Computed values

- wurtzite AlN(0001) capacitor with Ru(0001) electrodes under short-circuit boundary conditions, 8 cation planes thick, hcp Ru strained to fit the film, abrupt single-domain model, with 2/3 N added for each outermost cation at its top interface, at the bottom electrode: PBEsol on r²SCAN+rVV10 geometries (remark: the same calculation in r2SCAN+rVV10 missed its lab check; includes any change in the interface's bonding) switching-induced shift of the electron injection barrier (P away from minus toward the electrode) -0.07 eV
- short-circuited Pt/PbTiO₃/Pt heterostructure (tetragonal P4mm film, all layers (001)-oriented), 17 cation planes thick, ending in PbO, fcc Pt strained to fit the film, abrupt single-domain model, with Ba in place of all the outermost cations at its top interface, at the top electrode: PBEsol with a finer k-mesh on r²SCAN+rVV10 geometries (remark: the same calculation in r2SCAN+rVV10 missed its lab check; carriers spilled into the film in r2SCAN+rVV10, so barriers and fields reflect a pinned band edge, not the interface; includes any change in the interface's bonding) switching-induced shift of the electron injection barrier (P away from minus toward the electrode) 1.38 eV
- a shorted capacitor of polar (Pca21) Hf0.5Zr0.5O2 (001) between W(110) electrodes, 8 cation planes thick, ordered alloy, at -2% biaxial strain, bcc W strained to fit the film, abrupt single-domain model, polarization counted from cubic fluorite: RPBE on r²SCAN+rVV10 geometries (remark: the same calculation in r2SCAN+rVV10 missed its lab check; includes any change in the interface's bonding) switching-induced shift of the electron injection barrier (P away from minus toward the electrode) -0.37 eV
- TiN/o-Hf₀.₅Zr₀.₅O₂/TiN stack in short circuit ((001)-oriented Pca2_1 film, Ti-terminated (111) electrodes), 8 cation planes thick, ordered alloy, rock-salt TiN strained to fit the film, abrupt single-domain model, polarization counted from cubic fluorite, with Nb in place of all the outermost cations and 1/2 O added for each outermost cation at its top interface, at the top electrode: RPBE on r²SCAN+rVV10 geometries (remark: the same calculation in r2SCAN+rVV10 missed its lab check; includes any change in the interface's bonding) switching-induced shift of the electron injection barrier (P away from minus toward the electrode) 0.29 eV
- shorted ZrO₂ FeCAP (Pca21 phase, (001) orientation) with CoAl(110) on both sides, 8-cation-layer monodomain film, abrupt interfaces, CsCl-type CoAl electrodes strained to match, cubic fluorite as the polarization reference: LDA on r²SCAN+rVV10 geometries (remark: the same calculation in r2SCAN+rVV10 missed its lab check; the electrode is strained by up to 6.5%; sensitive to spin; includes any change in the interface's bonding) switching-induced shift of the electron injection barrier (P away from minus toward the electrode) -1.05 eV
- a shorted capacitor of polar (Pca21) ZrO2 (001) between Re(0001) electrodes, 8 cation planes thick, hcp Re strained to fit the film, abrupt single-domain model, polarization counted from cubic fluorite: PBEsol on r²SCAN+rVV10 geometries (remark: the same calculation in r2SCAN+rVV10 missed its lab check; the electrode is strained by up to 6.0%; includes any change in the interface's bonding) switching-induced shift of the electron injection barrier (P away from minus toward the electrode) -0.83 eV
- wurtzite-phase ZnO(0001) film with top and bottom NiAl(110) electrodes shorted together, monodomain ferroelectric 8 cation layers thick, CsCl-type NiAl constrained to its in-plane lattice, abrupt interfaces: r²SCAN+rVV10 (remark: this method missed its lab check; carriers spilled into the film in r2SCAN+rVV10, so barriers and fields reflect a pinned band edge, not the interface; includes any change in the interface's bonding) switching-induced shift of the electron injection barrier (P away from minus toward the electrode) -1.11 eV, effective screening length λ -0.054 Å
- short-circuited Ni/PbZr₀.₅Ti₀.₅O₃/Ni heterostructure (tetragonal P4mm film, all layers (001)-oriented), 16 cation planes thick, ending in (Zr,Ti)O2 below and PbO above, ordered alloy, fcc Ni strained to fit the film, single domain, at the top electrode: RPBE on r²SCAN+rVV10 geometries (remark: the same calculation in r2SCAN+rVV10 missed its lab check; an interface reacted; carriers spilled into the film in r2SCAN+rVV10, so barriers and fields reflect a pinned band edge, not the interface; includes any change in the interface's bonding) switching-induced shift of the electron injection barrier (P away from minus toward the electrode) 0.10 eV
- MFM capacitor at 0 V (ferroelectric: Pca21 HfO₂ (111), both electrodes: Au (111)), 6 cation monolayers, single-domain state, abrupt contacts to face-centred cubic Au strained onto the film, P defined relative to centrosymmetric cubic fluorite: r²SCAN+rVV10 (remark: this method missed its lab check; the electrode is strained by up to 7.7%; an electrode reconstructed; includes any change in the interface's bonding) switching-induced shift of the electron injection barrier (P away from minus toward the electrode) 0.55 eV, effective screening length λ 0.098 Å
- ferroelectric o-phase (Pca21) Hf₀.₅Zr₀.₅O₂ (001) layer between two grounded Mo (110) contacts, 8 cation planes thick, ordered alloy, bcc Mo strained to fit the film, abrupt single-domain model, polarization counted from cubic fluorite, with 1/2 N added for each outermost cation at its top interface, at the top electrode: TASK on r²SCAN+rVV10 geometries (remark: the same calculation in r2SCAN+rVV10 missed its lab check; includes any change in the interface's bonding) switching-induced shift of the electron injection barrier (P away from minus toward the electrode) -0.26 eV
- TaN/o-Hf₀.₅Zr₀.₅O₂/TaN stack in short circuit ((001)-oriented Pca2_1 film, Ta-terminated (111) electrodes), 8 cation planes thick, ordered alloy, rock-salt TaN strained to fit the film, abrupt single-domain model, polarization counted from cubic fluorite, with 1 O removed for each outermost cation at its top interface, at the bottom electrode: RPBE on r²SCAN+rVV10 geometries (remark: the same calculation in r2SCAN+rVV10 missed its lab check; an electrode reconstructed; includes any change in the interface's bonding) switching-induced shift of the electron injection barrier (P away from minus toward the electrode) -0.86 eV
- MFM capacitor at 0 V (ferroelectric: Pca21 Hf₀.₅Zr₀.₅O₂ (111), both electrodes: Pt (111)), 6 cation planes thick, ordered alloy, fcc Pt strained to fit the film, abrupt single-domain model, polarization counted from cubic fluorite, with Y in place of all the outermost cations and 1/2 O removed for each outermost cation at its top interface, at the top electrode: LDA on r²SCAN+rVV10 geometries (remark: the same calculation in r2SCAN+rVV10 missed its lab check; an electrode reconstructed; includes any change in the interface's bonding) switching-induced shift of the electron injection barrier (P away from minus toward the electrode) 0.63 eV
- a shorted capacitor of polar (Pca21) Hf0.5Zr0.5O2 (001) between Ti-ended TiC(111) electrodes, 8 cation planes thick, ordered alloy, rock-salt TiC strained to fit the film, abrupt single-domain model, polarization counted from cubic fluorite: LDA on r²SCAN+rVV10 geometries (remark: the same calculation in r2SCAN+rVV10 missed its lab check; includes any change in the interface's bonding) switching-induced shift of the electron injection barrier (P away from minus toward the electrode) 0.39 eV
- short-circuited TiC(111)/Zn₀.₆₇Mg₀.₃₃O(0001)/TiC(111) capacitor with a wurtzite film and Ti-terminated electrodes, 8 cation planes across the film, ordered cation sublattice with zigzag chains of the minority species, film's in-plane lattice imposed on NaCl-type TiC, no domain walls: LDA on r²SCAN+rVV10 geometries (remark: the same calculation in r2SCAN+rVV10 missed its lab check; the electrode is strained by up to 6.1%; an interface reacted; carriers spilled into the film in r2SCAN+rVV10, so barriers and fields reflect a pinned band edge, not the interface; includes any change in the interface's bonding) switching-induced shift of the electron injection barrier (P away from minus toward the electrode) -0.97 eV
- a shorted capacitor of wurtzite AlN (0001) between Pt(111) electrodes, 8 cation planes thick, fcc Pt strained to fit the film, abrupt single-domain model, with 1/3 N removed and 1/3 O added for each outermost cation at its top interface, at the top electrode: TASK on r²SCAN+rVV10 geometries (remark: the same calculation in r2SCAN+rVV10 missed its lab check; an electrode reconstructed; includes any change in the interface's bonding) switching-induced shift of the electron injection barrier (P away from minus toward the electrode) 0.80 eV
- wurtzite AlN(0001) film sandwiched between two Cr(111) electrodes under short-circuit boundary conditions, 8 cation layers thick, bcc Cr strained to match the film, abrupt interfaces, single domain: RPBE on r²SCAN+rVV10 geometries (remark: the same calculation in r2SCAN+rVV10 missed its lab check; an electrode reconstructed; includes any change in the interface's bonding) switching-induced shift of the electron injection barrier (P away from minus toward the electrode) -0.41 eV
- ZrB₂/o-Hf₀.₅Zr₀.₅O₂/ZrB₂ stack in short circuit ((001)-oriented Pca2_1 film, Zr-terminated (0001) electrodes), ferroelectric: ordered alloy, 8 cation layers, single domain, electrodes: AlB₂-type ZrB₂ strained to the ferroelectric, interfaces: abrupt, polarization reference: cubic fluorite: PBEsol on r²SCAN+rVV10 geometries (remark: the same calculation in r2SCAN+rVV10 missed its lab check; includes any change in the interface's bonding) switching-induced shift of the electron injection barrier (P away from minus toward the electrode) 0.64 eV
- short-circuited TiN(111)/AlN(0001)/TiN(111) capacitor with a wurtzite film and Ti-terminated electrodes, 8 cation planes thick, rock-salt TiN strained to fit the film, abrupt single-domain model, with 1/3 N added for each outermost cation at its top interface, at the top electrode: PBEsol on r²SCAN+rVV10 geometries (remark: the same calculation in r2SCAN+rVV10 missed its lab check; includes any change in the interface's bonding) switching-induced shift of the electron injection barrier (P away from minus toward the electrode) -0.07 eV
- ferroelectric o-phase (Pca21) Hf₀.₅Zr₀.₅O₂ (001) layer between two grounded V (110) contacts, MFM stack with abrupt interfaces, single-domain ordered-alloy FE of 8 cation layers, BCC vanadium strained to the FE lattice, P counted from nonpolar cubic fluorite: r²SCAN+rVV10 (remark: this method missed its lab check; includes any change in the interface's bonding) switching-induced shift of the electron injection barrier (P away from minus toward the electrode) 0.47 eV, effective screening length λ 0.042 Å
- ferroelectric o-phase (Pca21) ZrO₂ (111) layer between two grounded Ru (0001) contacts, 6 cation planes thick, hcp Ru strained to fit the film, abrupt single-domain model, polarization counted from cubic fluorite, with 1/2 N added for each outermost cation at its top interface, at the bottom electrode: LDA on r²SCAN+rVV10 geometries (remark: the same calculation in r2SCAN+rVV10 missed its lab check; includes any change in the interface's bonding) switching-induced shift of the electron injection barrier (P away from minus toward the electrode) -0.17 eV
- short-circuited TiN(111)/Al₀.₆₇Sc₀.₃₃N(0001)/TiN(111) capacitor with a wurtzite film and Ti-terminated electrodes, 8 cation planes thick, ordered alloy with zigzag chains of the rarer cation, rock-salt TiN strained to fit the film, abrupt single-domain model, with Pt in place of the metal of the electrode's first plane at its top interface, at the bottom electrode: PBEsol with a finer k-mesh on r²SCAN+rVV10 geometries (remark: the same calculation in r2SCAN+rVV10 missed its lab check; the electrode is strained by up to 5.6%; an electrode reconstructed; includes any change in the interface's bonding) switching-induced shift of the electron injection barrier (P away from minus toward the electrode) -0.91 eV
- shorted Hf₀.₅Zr₀.₅O₂ FeCAP (Pca21 phase, (001) orientation) with RuAl(110) on both sides, 8 cation planes thick, ordered alloy, CsCl-type RuAl strained to fit the film, abrupt single-domain model, polarization counted from cubic fluorite, with 1/2 O removed and 1/2 N added for each outermost cation at its top interface, at the bottom electrode: r²SCAN+rVV10 (remark: this method missed its lab check; includes any change in the interface's bonding) switching-induced shift of the electron injection barrier (P away from minus toward the electrode) -0.02 eV, effective screening length λ -0.002 Å
- wurtzite Al₀.₆₇Sc₀.₃₃N(0001) film sandwiched between two W(110) electrodes under short-circuit boundary conditions, 8 cation planes thick, ordered alloy with zigzag chains of the rarer cation, bcc W strained to fit the film, abrupt single-domain model, with 1 N added for each outermost cation at its top interface, at the top electrode: LDA on r²SCAN+rVV10 geometries (remark: the same calculation in r2SCAN+rVV10 missed its lab check; an electrode reconstructed; includes any change in the interface's bonding) switching-induced shift of the electron injection barrier (P away from minus toward the electrode) 0.36 eV
- a shorted capacitor of wurtzite Al0.86Sc0.14N (0001) between Ni(111) electrodes, 8 cation planes thick, ordered alloy with zigzag chains of the rarer cation, fcc Ni strained to fit the film, abrupt single-domain model: r²SCAN+rVV10 (remark: this method missed its lab check; includes any change in the interface's bonding) switching-induced shift of the electron injection barrier (P away from minus toward the electrode) -0.25 eV, effective screening length λ -0.009 Å